{"formula": "BCl3 + HI → BCl2I + HCl (gas-phase protonolysis)", "xc": "r²SCAN-D4//ωB97X-D3(BJ)", "reaction enthalpy at 298 K [kJ/mol]": 28.5}